At the HSE06 level, MgSc2Cu [P4/mmm] shows a formation energy of -0.18 eV per atom.
At the PBEsol+D3(BJ) level, AlSr3O [Pm-3m] shows a formation energy of -1.25 eV per atom.
According to PBEsol, CuCo4Y5 [P4/mmm] has a formation energy of -0.12 eV per atom.
According to HSE06, NbV2C2 [R-3m] has a formation energy of -0.65 eV per atom.